Simulation summary

Crystal, Space group, System, Theory, Remark, Result
reaction Sc(CH3NCH2)(N(CH3)2)2* → Sc(N(CH3)2)2* + CH3NCH2* on Sc/Si-terminated ScSi(010) (axes c < a < b), -, -, optB88-vdW//rev-vdW-DF2, this method puts whole depositions too far uphill, reaction energy (each species adsorbed separately) 1.65 eV
4H-SiC, -, "Mg_Si–Cl_C complex, 4H polytype, charge -1, on the C site with 4 Si at 1.88 to 1.90 Å and the Si site with 4 C at 1.88 to 1.89 Å, atom: Mg with 3 C at 2.02 to 2.03 Å and 1 Cl at 2.30 Å, part of the defect", r2SCAN meta-GGA, -, Bader charge of Mg (ground state) 1.56 e
amorphous Al2O3 on β-Ga2O3(-201), -, Ga atom (bonded to 5 O at 1.90 to 2.08 Å; 2.1 Å from the defect's centre; 7.0 Å into the β-Ga2O3 from the other interface) at an O vacancy (charge 0; 6.0 Å into the β-Ga2O3 from the interface) in a stack, HSE06 ΔSCF, atoms' shifts narrowly missed their lab check; one small model of the interface; the glass has partly ordered, core-level Ga 2p binding-energy shift (relative to the same atom without the defect) 0.05 eV
"Sn(NMe2)4 adsorbed on fluorinated anatase TiO2(101), with 5.2 terminal F and 5.2 bridging F per nm²", -, "non-dissociative adsorption, θ = 0.86 nm⁻²", HSE06-D3//r2SCAN+rVV10, "not checked against measurements; the program warned about an electronic state; the gap nearly closes, so it's sensitive to the cell and method; at best metastable, as a reacted form is lower in r2SCAN+rVV10", adsorption energy (negative if bound) -0.95 eV
near-interface O interstitial in Si2N2O/Si(001), -, "amorphous Si2N2O layer, 4.4 Å away from interface 1, bonded to 2 silicon atom(s) when the charge is 0 and 3 when it is -2", HSE06 hybrid DFT, one site in one model; shallow levels aren't counted; includes a wider rearrangement of the stack, stable charge across the gap of Si 0.00 e
monoclinic HfO2, "P21/c, monoclinic", "Sn_Hf–Sc_Hf complex, charge -1, atom: Sn with 7 O at 2.03 to 2.41 Å, part of the defect", r2SCAN ΔSCF, "such values missed their lab check, which had only other elements", core-level Sn 3d binding-energy shift (relative to Sn on Hf's site at charge 0) -0.19 eV; initial-state part of the Sn 3d shift (relative to Sn on Hf's site at charge 0) -0.20 eV; final-state (screening) part of the Sn 3d shift (relative to Sn on Hf's site at charge 0) 0.01 eV
H-covered Ge(001)-2×1, -, "reaction CH3(g) + H* → CH4(g) (abstraction by a radical) at a surface Ge atom, 2.56 nm² simulation cell", r2SCAN+rVV10, this method missed its lab check on barriers, "activation barrier (from the adsorbed state) 0.05 eV; transition-state energy (relative to the separated reactants) -0.08 eV; reverse barrier (from the adsorbed products) 1.54 eV; overall barrier (largest rise from any state to a later one, desorption included) 0.12 eV"
"diamond(111), with one H on each top C atom, after adsorbing 18.3 O per nm²", -, in-plane supercell area: 0.88 nm2, r2SCAN+rVV10, from a provisional projection, mean O-C ICOHP (added O bonded to 1 C and 1 H) -12.00 eV; mean O-C bond order ICOBI (added O bonded to 1 C and 1 H) 0.96; mean O-H ICOHP (added O bonded to 1 C and 1 H) -8.98 eV; mean O-H bond order ICOBI (added O bonded to 1 C and 1 H) 0.67
clean wurtzite ZnO(10-10) surface, -, "etch step F2(g) → 2 F (each on 2 Zn) (F2 breaking its F-F bond), lateral cell size: 1.34 nm²", HSE06-D3(BJ)//r2SCAN+rVV10, -, "calculated gap of the thin slab with its surface states (before the step) 2.51 eV; highest occupied level of the slab (before the step, relative to vacuum) -6.72 eV; lowest unoccupied level of the slab (before the step, relative to vacuum) -4.21 eV"
Al(iPr-amd)(CH3)2 adsorbed on Al-terminated Ni2Al3(10-11), -, "iPr-amd: N,N'-diisopropylacetamidinate", rev-vdW-DF2, "some starts fell apart, so it may be short-lived", shortest bond from adsorbate C to surface Al 2.07 Å; shortest bond from adsorbate N to surface Al 2.04 Å; longest Al-C bond length within the adsorbate 2.47 Å; longest C-C bond length within the adsorbate 1.53 Å; Al-N bond length within the adsorbate 1.98 Å; longest C-N bond length within the adsorbate 1.58 Å
amorphous In-Ga-Zn-O (In:Ga:Zn = 2:1:3), -, "O atom (bonded to 2 Ga and 1 Zn at 1.84 to 1.97 Å), pristine structure from quench run 5", HSE06 on r2SCAN geometries, such values missed their lab check; a learned potential made the glass, quadrupole coupling C_Q of ¹⁷O 3.25 MHz
I-doped wurtzite CdSe (P6₃mc) with I on 1.39% of the Se sites (2.4×10²⁰ cm⁻³), -, "neutral dopant repeated periodically, cell clamped at the dopant-free r2SCAN+rVV10 lattice, SO coupling ignored", r2SCAN meta-GGA, not checked against measurements, "dopant scattering potential for electrons (rms matrix element times cell volume, between states 0.30 Å⁻¹ apart and 0.56 eV from the band edge) 77 eV Å³"
otherwise H-terminated Si(110), -, "band of the Si-H stretch of SiH bonded to three Si (mixed with the antisymmetric Ge-H stretch of GeH3 bonded to Ge; 2 modes per cell) at the reacting site after the step Ge2H6(g) → GeH3* + GeH3* (at two bonded surface atoms (bare Ge and bare Ge)), slab model with a cell area of 1.3 nm²", rev-vdW-DF2, the product may have lower forms, mean length of the stretching bonds 1.504 Å
pristine C54 TiSi2(001), -, "surface Ti atom (bonded to 8 Si, and to Cl of the adsorbate; 0.1 Å above the adsorbate-free surface's top heavy atom; one of 3 alike) beside reacted WCl6 (split into Cl3W (on Si and Ti) and 3 × Cl (on Ti)), 0.64 nm⁻² coverage", r2SCAN ΔSCF on r2SCAN+rVV10 geometries, "its lab check passed, but had no case like this; the thin slab distorts; the surface is metastable, as it has a lower form; other products may be lower", core-level Ti 2p3/2 binding-energy shift (relative to the substrate's own line) 0.89 eV; initial-state part of the Ti 2p3/2 shift (relative to the substrate's own line) 1.12 eV; final-state (screening) part of the Ti 2p3/2 shift (relative to the substrate's own line) -0.23 eV
cubic Y2O3, -, "O_i–Al_Y complex, charge +2, on the Y site with 6 O at 2.25 to 2.33 Å, atom: Y with 6 O at 2.19 to 2.69 Å, 3.6 Å from the defect", PBEsol ΔSCF on r2SCAN geometries, "such values missed their lab check, which had only other elements", core-level Y 3d binding-energy shift (relative to the same site in the perfect crystal) 0.85 eV; core-level Y 3d binding-energy shift (relative to the mean over Y's sites in the perfect crystal) 0.82 eV
Al(CH3)2Cl* → Al(CH3)Cl* + CH3* on iPr-amd-precovered (1.2 nm⁻²) Al/Ni-terminated NiAl(110), -, "1.64 nm² cell, iPr-amd: N,N'-diisopropylacetamidinate", rev-vdW-DF2, "this method missed its lab check on clean surfaces' barriers; the barrier may be too high, as the path starts above the reactants' lowest state; the saddle has no imaginary mode on a rigid slab; the clean surface's cell may differ in width", "energy of the transition state less that on the clean surface, both relative to the gas 0.40 eV"
added Co atom in a-HfAl2O5, -, "+2 charge state, average over supercells", r2SCAN meta-GGA, a learned potential made the glass, Bader charge of Co (at the transition state of migration) 1.25 e; net spin moment (at the transition state of migration) 3 μB; distance from Co to its nearest atom (at the transition state of migration) 1.81 Å; strain energy of the glass (at the transition state of migration) 3.74 eV
"NH2/OH/NH-terminated a-Si2N2O (1.7, 3.4 and 3.4 groups/nm², respectively)", -, "etch step (*NH)(*O)SiF2 + HF(g) + H2O(g) → (*O)SiF3···*NH2 + H2O(g) (HF adding across the Si-N back bond, with H2O as the proton's relay; once the site has reacted with 1 HF), Si center with initial d(Si–F) = 1.58, 1.60 Å, d(Si–O) = 1.62 Å and d(Si–N) = 1.68 Å, cell area 1.18 nm²", HSE06-D3(BJ)//r2SCAN+rVV10, "r2SCAN+rVV10 missed its lab check on barriers; a higher saddle may lie on the way; a lower path may exist; its edge-sharing tetrahedra may be unusually reactive; one patch of a glass that a learned potential made; one site of one small amorphous model; the surface is metastable, as it has a lower form", activation barrier (from the adsorbed state) 1.77 eV
m-HfO2 (P21/c) with 1.56% S on the anion sublattice, -, "Hf32O63S periodic cell, no epitaxial constraint, relaxed lattice", HSE06 on r2SCAN+rVV10 geometries, not checked against measurements, energy relative to the polar Pca21 phase -67.7 meV per formula unit
ordered AlSb0.125As0.875, "F-43m, cubic", "point defect Ge_As, ordered alloy, 24g site, CN = 4 (Al), mean bond 2.47 Å", DD-RSH-CAM, this charge state isn't settled, "distance from the Ge atom to its nearest neighbour, Al (charge +1) 2.48 Å; displacement of the Ge atom from the lattice site (charge +1) 0.21 Å"
oxidative addition reaction W(CO)5 + GeH4 → WH(GeH3)(CO)5 in the gas phase, -, -, PBE0-D3(BJ)//ωB97X-D3(BJ), "the same calculation in ωB97M-V missed its lab check on transition metals' reaction enthalpies; a species has a lower, rearranged form", reaction enthalpy at 298 K -64.2 kJ/mol
(01-12) GaF3 at the fivefold site, -, "reaction Ga(dmae)* + 2 F* → Ga vacancy + GaF2(dmae)(g) (dmae = 2-dimethylaminoethoxide) at a top Ga atom (originally bonded to 5 F), in-plane supercell area: 2.01 nm2", HSE06-D3(BJ)//r2SCAN+rVV10, not checked against measurements, desorption energy of the etch product 4.59 eV
"Be-doped BAs (F-43m, 5.7×10²⁰ cm⁻³, 1.56% of B sites substituted)", -, "periodic dopants in the neutral charge state, lattice vectors of the r2SCAN-relaxed undoped host, spin-orbit effects omitted", LAK on r2SCAN geometries, the same calculation in HSE06 missed its lab check, optical effective mass (undoped host with as many holes in rigid bands) 0.338 m_e; unscreened plasma energy (undoped host with as many holes in rigid bands) 1.53 eV
amorphous In-Ga oxide (In:Ga = 2:1), -, "O atom (neighbours Ga at 1.92 Å (which has 6 O), In at 2.19 Å (5 O), In at 2.22 Å (6 O), In at 2.27 Å (6 O); 3.49 Å from the defect) at an O vacancy holding one H (charge +1; as H on metal; the missing O was bonded to 2 In and 2 Ga; nearest metals In at 1.9 Å, Ga at 2.0 Å, In at 2.1 Å, Ga at 2.9 Å and Ga at 3.6 Å)", LAK on r2SCAN geometries, such values missed their lab check; a learned potential made the glass; includes a lasting rearrangement of the glass, quadrupole coupling C_Q of ¹⁷O -1.31 MHz; field-gradient asymmetry η 0.76
the aqueous cleavage of the Ge-O bond of Ge(OH)3-OSiH3 (a cluster model of SiGe's oxide) by HF, -, "no further explicit waters, etchant at 1 mol/L, associative path", ωB97M-V/C-PCM//B3LYP-D4, this method missed its lab check, Gibbs energy of the product complex relative to the separated reactants (25 °C) 7.1 kJ/mol
the reaction SiHCl3* → SiHCl2* + Cl* on Si-terminated tetragonal WSi2(112) precovered with 6.4 Br per nm², -, 1.24 nm² cell, harmonic transition-state theory on rev-vdW-DF2, "this method missed its lab check on clean surfaces' barriers; the surface itself rearranges; the layer has a lower arrangement that the search missed; the barrier may be too high, as the path starts above the reactants' lowest state; the layer rearranges into a higher form than its reference, and a lower one may exist", log10 of the forward rate constant in s⁻¹ (200 °C) -9.5; log10 of the forward rate constant in s⁻¹ (300 °C) -5.8; log10 of the forward rate constant in s⁻¹ (400 °C) -3.2
amorphous SiO2 with 1.4 free OH per nm², -, "reaction Si(SCH3)2* + CH3SH(g) → Si(SCH3)3* + H* (on O) at a top Si atom (originally bonded to 4 O), 1.45 nm² cell", HSE06-D3(BJ)//r2SCAN+rVV10, "not checked against measurements; a state is an ion pair, not a neutral adsorbed molecule; a state may be metastable; another Si also takes a fifth neighbour, which the equation doesn't show; one patch of a glass that a learned potential made; the site is in a strained three-membered ring; the surface is metastable, as it has a lower form", reaction energy of the ligand's uptake -0.53 eV
"V_O+F near the SiO2/Si0.75Ge0.25(110) interface, with the Si0.75Ge0.25 strained to Si", -, distance from interface 1 into the amorphous SiO2: 0.3 Å, HISS, one site in one model; a metastable level in HSE06; the same calculation in HSE06 missed its lab check, transition level above valence band of Si0.75Ge0.25 (+1/0) 0.90 eV; transition level above valence band of Si0.75Ge0.25 (0/-1) 1.01 eV
halfway point between AbBcBbA BcCaCcB and AbBcBbA CaAbAaC stacking in a parallel bilayer of MoSi2N4, -, "ε_xx = ε_yy = +4%, atomic planes listed from the bottom, A/B/C for anions and a/b/c for cations", r2SCAN+rVV10, not checked against measurements, energy relative to AbBcBbA BcCaCcB stacking 17.11 meV per unit cell; interlayer spacing between the facing atomic planes 3.072 Å
tetragonal BaTiO3, "P4mm, tetragonal", point defect Ag_Ti, r2SCAN meta-GGA, the perfect host is probably unstable at 0 K, Bader charge of the Ag atom (defect charge +1) 1.51 e; Bader charge of the Ag atom (defect charge 0) 1.37 e; Bader charge of the Ag atom (defect charge -2) 1.03 e; Bader charge of the Ag atom (defect charge -3) 0.70 e
amorphous In-Zn-O with In:Zn = 1:3, -, "O atom (bonded to 3 In and 1 Zn; to 2 In and 2 Zn without the defect; 3.17 Å from the defect) at an O vacancy (charge +2; the missing O was bonded to 3 In and 1 Zn; nearest metals In at 2.0 Å, Zn at 2.3 Å, In at 2.4 Å, In at 2.7 Å and In at 3.5 Å)", r2SCAN meta-GGA, "such values missed their lab check; a learned potential made the glass; includes a lasting rearrangement of the glass; the sign means little, as η is near 1", quadrupole coupling C_Q of ¹⁷O -3.09 MHz; field-gradient asymmetry η 0.96
wurtzite-structure AlN containing 4.17 at.% gallium and 4.17 at.% gadolinium relative to total cations, -, "fully relaxed, single Al44Ga2Gd2N48 SQS, single domain", r2SCAN+rVV10, not checked against measurements, "piezoelectric constant e33 1.50 C/m²; piezoelectric constant e31 -0.59 C/m²; piezoelectric constant e15 -0.35 C/m²; piezoelectric constant e31,f of a clamped film -1.06 C/m²"